Computed values

crystal	space group	method	result
tetragonal Hg3SnSe2Te2	#123	PET-OMAD-S (machine-learned potential)	Voigt–Reuss–Hill shear modulus 18.84 GPa; Young's modulus E in the Hill approximation 51.17 GPa; C11 80.76 GPa; C12 56.50 GPa; C13 38.87 GPa; C33 110.9 GPa
LiInSi	F-43m	MACE-MPA-0 (machine-learned potential)	Voigt–Reuss–Hill shear modulus 27.15 GPa; Young's modulus E in the Hill approximation 69.33 GPa; C11 84.27 GPa; C12 35.44 GPa; C44 29.15 GPa; ν (Hill average) 0.277